DFT results

compound  symmetry  theory  result
TlCdZrF7  Cmcm, No. 63  r2SCAN meta-GGA  density ρ 5.58 g/cc; formation energy ΔEcp relative to the most competing phases 2 meV/atom; cohesive energy Ec 4.69 eV/atom
CaRe2O8  P-3m1, No. 164  optB86b-vdW  total magnetic moment per atom 0.00 μB per atom